Calculated properties

crystal & space group & method & result \\
\hline
monoclinic BaCa5Au6 & No. 10 & DFT-r2SCAN & ω_p 4.92 eV; root-mean-square Fermi velocity 6.13 ×10⁵ m/s; λ × ρ_0 13.3 ×10⁻¹⁶ Ω m²; minimum unscreened plasma frequency 4.83 eV; maximum plasma frequency 4.99 eV; ρλ along the most favorable axis 13.1 ×10⁻¹⁶ Ω m² \\
tetragonal Fe6Ge2N & No. 123 & DFT-r2SCAN & ω_p 2.67 eV; root-mean-square Fermi velocity 2.64 ×10⁵ m/s; λ × ρ_0 20.3 ×10⁻¹⁶ Ω m²; minimum unscreened plasma frequency 2.20 eV; maximum plasma frequency 2.87 eV; ρλ along the most favorable axis 17.2 ×10⁻¹⁶ Ω m² \\
orthorhombic ErFeC2 & No. 38 & DFT-r2SCAN & ω_p 3.06 eV; root-mean-square Fermi velocity 3.27 ×10⁵ m/s; λ × ρ_0 18.4 ×10⁻¹⁶ Ω m²; minimum unscreened plasma frequency 2.36 eV; maximum plasma frequency 3.69 eV; ρλ along the most favorable axis 13.0 ×10⁻¹⁶ Ω m² \\
orthorhombic Ca3RhGa2 & No. 62 & DFT-r2SCAN & ω_p 2.92 eV; root-mean-square Fermi velocity 3.72 ×10⁵ m/s; λ × ρ_0 24.2 ×10⁻¹⁶ Ω m²; minimum unscreened plasma frequency 1.60 eV; maximum plasma frequency 4.50 eV; ρλ along the most favorable axis 11.2 ×10⁻¹⁶ Ω m² \\
orthorhombic LuPtAl & No. 62 & DFT-r2SCAN & ω_p 3.91 eV; root-mean-square Fermi velocity 5.33 ×10⁵ m/s; λ × ρ_0 18.5 ×10⁻¹⁶ Ω m²; minimum unscreened plasma frequency 3.17 eV; maximum plasma frequency 4.26 eV; ρλ along the most favorable axis 15.8 ×10⁻¹⁶ Ω m² \\
cubic ScWFe4 & No. 216 & DFT-r2SCAN & ω_p 3.25 eV; root-mean-square Fermi velocity 2.68 ×10⁵ m/s; λ × ρ_0 13.3 ×10⁻¹⁶ Ω m²; charge-current spin polarization P_j -31 % \\
tetragonal Ba2Rh3AgSn4 & No. 115 & DFT-r2SCAN & ω_p 3.73 eV; root-mean-square Fermi velocity 4.44 ×10⁵ m/s; λ × ρ_0 16.6 ×10⁻¹⁶ Ω m²; minimum unscreened plasma frequency 2.20 eV; maximum plasma frequency 4.29 eV; ρλ along the most favorable axis 12.5 ×10⁻¹⁶ Ω m² \\
monoclinic CaPt2InSn & No. 11 & DFT-r2SCAN & ω_p 4.41 eV; root-mean-square Fermi velocity 6.23 ×10⁵ m/s; λ × ρ_0 16.7 ×10⁻¹⁶ Ω m²; minimum unscreened plasma frequency 3.60 eV; maximum plasma frequency 5.22 eV; ρλ along the most favorable axis 12.1 ×10⁻¹⁶ Ω m² \\
tetragonal Sr2CaMg5 & No. 139 & DFT-r2SCAN & ω_p 4.30 eV; root-mean-square Fermi velocity 5.38 ×10⁵ m/s; λ × ρ_0 15.3 ×10⁻¹⁶ Ω m²; minimum unscreened plasma frequency 4.10 eV; maximum plasma frequency 4.40 eV; ρλ along the most favorable axis 15.3 ×10⁻¹⁶ Ω m² \\
tetragonal Er2Mg & No. 139 & DFT-r2SCAN & ω_p 3.01 eV; root-mean-square Fermi velocity 3.71 ×10⁵ m/s; λ × ρ_0 21.6 ×10⁻¹⁶ Ω m²; minimum unscreened plasma frequency 2.81 eV; maximum plasma frequency 3.11 eV; ρλ along the most favorable axis 20.9 ×10⁻¹⁶ Ω m² \\
monoclinic Mg2Mn3CrS8 & No. 12 & DFT-r2SCAN & ω_p 1.42 eV; root-mean-square Fermi velocity 2.74 ×10⁵ m/s; λ × ρ_0 72.1 ×10⁻¹⁶ Ω m²; minimum unscreened plasma frequency 1.20 eV; maximum plasma frequency 1.66 eV; ρλ along the most favorable axis 49.3 ×10⁻¹⁶ Ω m² \\
tetragonal LiBaIn & No. 139 & DFT-r2SCAN & ω_p 2.13 eV; root-mean-square Fermi velocity 3.40 ×10⁵ m/s; λ × ρ_0 42.6 ×10⁻¹⁶ Ω m²; minimum unscreened plasma frequency 0.71 eV; maximum plasma frequency 2.56 eV; ρλ along the most favorable axis 29.8 ×10⁻¹⁶ Ω m² \\
tetragonal Ti2FePd9 & No. 123 & DFT-r2SCAN & ω_p 2.35 eV; root-mean-square Fermi velocity 3.43 ×10⁵ m/s; λ × ρ_0 35.7 ×10⁻¹⁶ Ω m²; minimum unscreened plasma frequency 2.30 eV; maximum plasma frequency 2.46 eV; ρλ along the most favorable axis 35.6 ×10⁻¹⁶ Ω m² \\
orthorhombic SrPdAl4 & No. 51 & DFT-r2SCAN & ω_p 3.34 eV; root-mean-square Fermi velocity 5.53 ×10⁵ m/s; λ × ρ_0 26.9 ×10⁻¹⁶ Ω m²; minimum unscreened plasma frequency 2.87 eV; maximum plasma frequency 3.70 eV; ρλ along the most favorable axis 20.8 ×10⁻¹⁶ Ω m² \\
orthorhombic Au4ZnAl2 & No. 55 & DFT-r2SCAN & ω_p 6.18 eV; root-mean-square Fermi velocity 10.2 ×10⁵ m/s; λ × ρ_0 13.8 ×10⁻¹⁶ Ω m²; minimum unscreened plasma frequency 5.94 eV; maximum plasma frequency 6.63 eV; ρλ along the most favorable axis 12.3 ×10⁻¹⁶ Ω m² \\
monoclinic In8Ga2Sn & No. 12 & DFT-r2SCAN & ω_p 7.38 eV; root-mean-square Fermi velocity 10.8 ×10⁵ m/s; λ × ρ_0 10.3 ×10⁻¹⁶ Ω m²; minimum unscreened plasma frequency 7.15 eV; maximum plasma frequency 7.73 eV; ρλ along the most favorable axis 9.72 ×10⁻¹⁶ Ω m² \\
tetragonal CaMg6Zr & No. 123 & DFT-r2SCAN & ω_p 2.73 eV; root-mean-square Fermi velocity 3.75 ×10⁵ m/s; λ × ρ_0 27.2 ×10⁻¹⁶ Ω m²; minimum unscreened plasma frequency 2.28 eV; maximum plasma frequency 2.92 eV; ρλ along the most favorable axis 24.1 ×10⁻¹⁶ Ω m² \\
Ti4Co2Zn5 & P2/m & DFT-r2SCAN & ω_p 2.49 eV; root-mean-square Fermi velocity 2.48 ×10⁵ m/s; λ × ρ_0 21.3 ×10⁻¹⁶ Ω m²; minimum unscreened plasma frequency 1.95 eV; maximum plasma frequency 3.08 eV; ρλ along the most favorable axis 14.2 ×10⁻¹⁶ Ω m² \\
cubic LaYPdCu & No. 216 & DFT-r2SCAN & ω_p 4.70 eV; root-mean-square Fermi velocity 5.03 ×10⁵ m/s; λ × ρ_0 11.9 ×10⁻¹⁶ Ω m² \\
rhombohedral BaPd2In & No. 166 & DFT-r2SCAN & ω_p 4.81 eV; root-mean-square Fermi velocity 6.69 ×10⁵ m/s; λ × ρ_0 15.4 ×10⁻¹⁶ Ω m²; minimum unscreened plasma frequency 2.19 eV; maximum plasma frequency 5.69 eV; ρλ along the most favorable axis 11.4 ×10⁻¹⁶ Ω m² \\
tetragonal MgPt5Bi & No. 123 & DFT-r2SCAN & ω_p 4.38 eV; root-mean-square Fermi velocity 5.29 ×10⁵ m/s; λ × ρ_0 16.1 ×10⁻¹⁶ Ω m²; minimum unscreened plasma frequency 4.35 eV; maximum plasma frequency 4.43 eV; ρλ along the most favorable axis 15.0 ×10⁻¹⁶ Ω m² \\
RhZn4Ga & C2/c & DFT-r2SCAN & ω_p 3.66 eV; root-mean-square Fermi velocity 5.90 ×10⁵ m/s; λ × ρ_0 23.5 ×10⁻¹⁶ Ω m²; minimum unscreened plasma frequency 3.51 eV; maximum plasma frequency 3.87 eV; ρλ along the most favorable axis 21.9 ×10⁻¹⁶ Ω m² \\
tetragonal Zr4CuGe & No. 124 & DFT-r2SCAN & ω_p 2.96 eV; root-mean-square Fermi velocity 2.39 ×10⁵ m/s; λ × ρ_0 15.4 ×10⁻¹⁶ Ω m²; minimum unscreened plasma frequency 2.50 eV; maximum plasma frequency 3.71 eV; ρλ along the most favorable axis 10.7 ×10⁻¹⁶ Ω m² \\
Cr2As & P4/nmm & DFT-r2SCAN & ω_p 2.93 eV; root-mean-square Fermi velocity 3.23 ×10⁵ m/s; λ × ρ_0 19.2 ×10⁻¹⁶ Ω m²; minimum unscreened plasma frequency 2.76 eV; maximum plasma frequency 3.01 eV; ρλ along the most favorable axis 18.9 ×10⁻¹⁶ Ω m² \\